hydroxylated m-ZrO2(-111) slab with 4.5 bridge-bonded OH per nm² of surface, surface Zr atom (bonded to 6 O, and to N of the adsorbate; 1.5 Å below the adsorbate-free surface's top heavy atom) beside intact adsorbed SiH2(NEt2)2, at a coverage of 0.75/nm² by HSE06 ΔSCF on r²SCAN+rVV10 geometries (remark: its lab check passed, but had no case like this; a bond of the surface opens; less sure for a transition metal in a compound) => core-level Zr 3d5/2 binding-energy shift (relative to the substrate's own line) -0.19 eV